Calculated properties

Formula & Symmetry & Case & Theory & Remark & Result \\
\hline
diamond (carbon) & - & substitutional gallium impurity, charge +1, spin 1, about C3v symmetry, nucleus: C with 4 C at 1.52 to 1.55 Å, 2.34 Å from the atom with the most spin, mean of 3 alike & DFT-HSE06 & probably depends on the cell's size & principal ¹³C hyperfine coupling constant of smallest magnitude 3.55 MHz; A(¹³C) principal value (second largest in magnitude) 3.56 MHz; largest-magnitude principal value of the ¹³C hyperfine tensor 10.3 MHz; part of the ¹³C hyperfine constant a$_{iso}$ due to core-electron spin polarization -2.39 MHz \\
HfZrO$_{4}$ (hafnium zirconate) & Pc & pair made of gallium substituting for hafnium and scandium substituting for hafnium, polar orthorhombic phase, Hf and Zr in alternate (001) planes, charge -1, spin 1/2, about C1 symmetry, nucleus: Zr with 7 O at 2.02 to 2.34 Å, 2.34 Å from the atom with the most spin & DD-PBE0 on HSE06 geometries & this charge is never the stable one & e²qQ/h (⁹¹Zr) -44.8 MHz; Voronoi atomic spin population ρ -0.007 electrons \\
α-cristobalite SiO2(101) with 4.9 single silanols per nm² & - & reaction O-Mg(C5H5)* + N2H4 → O-Mg(NHNH2)* + CpH (co-reactant's ligand exchange; following O-H* + MgCp2 → O-Mg(C5H5)* + CpH; the grafted Mg is bonded to one O and one OH of the surface), 1.63 nm² cell & r²SCAN+rVV10 & other bonds change too & reaction zero-point energy change ΔZPE (infinitely separated reactants to infinitely separated products) 0.09 eV \\
wet acid-etch step in which aqueous H$_{3}$O⁺ hydrolyses the Si-O bond of Si(CH$_{2}$CH$_{2}$CF$_{3}$)(CH$_{3}$)$_{2}$-OSiH$_{3}$ (silylated oxide or low-k film cluster model) & - & 3 additional explicit water molecules, 1 M etchant, direct pathway without an adduct, not the lowest path found & PBE0-D3(BJ)/SMD//B3LYP-D4 & this method missed its lab check; probably too high, as the hydronium must stay beside the bond & maximum Gibbs energy rise from the reactants or any minimum to a later transition state at 25 °C 112.8 kJ/mol \\
entrance complex for the Nb(CH$_{3}$)$_{3}$Cl + CH$_{3}$Cl abstraction channel of the gas-phase Nb(CH$_{3}$)$_{3}$Cl$_{2}$ + CH$_{3}$ reaction & - & spin multiplicity 2 & ωB97X-D3(BJ) & - & length of the Nb–Cl bond that is cleaved in the reaction 2.32 angstrom; Mayer bond order of the reaction's scissile Nb–Cl bond 1.13; C–Cl distance (bond formed in the reaction) 3.61 angstrom; Mayer bond order (MBO) of the C–Cl bond created during the reaction 0.00 \\
HF$_{2}$⁻-induced splitting of Si(GeH$_{3}$)(SiH$_{3}$)(OH)-GeH$_{3}$ (SiGe model cluster) at its Si–Ge bond under aqueous conditions & - & associative attack at 1 molar etchant, with 3 more water molecules included explicitly & ωB97M-V/SMD//B3LYP-D4 & this method missed its lab check & ΔE$_{el}$(separated reactants → reactant complex) -44.2 kJ/mol; ΔE$_{el}$(separated reactants → TS1, Si–F formation + 2 H transfers) -8.1 kJ/mol; electronic energy of the first intermediate (adduct) relative to the separated reactants -33.2 kJ/mol; ΔE$_{el}$(separated reactants → IM2, bond broken and new group on the central atom) -22.3 kJ/mol; electronic energy of the third transition state (hydrogen transfer) with respect to the separated reactants -19.1 kJ/mol; electronic energy change from the isolated reactants to the product complex -136.8 kJ/mol \\
MnCl$_{2}$ bulk & R-3m & etch reaction MnCl2(s) + 2 NMe3(g) → MnCl2(NMe3)2(g) & rev-vdW-DF2//r²SCAN+rVV10 & only r2SCAN+rVV10 has a lab check's verdict & net reaction energy per atom removed -0.18 eV \\
gaseous GaCl2(OMe) & - & name: dichloro(methoxo)gallium & binary-encounter-Bethe (BEB) theory on G0W0 levels//ωB97X-D3(BJ) & this method missed its lab check & total electron ionization (EI) cross-section maximum 13.7 Å² \\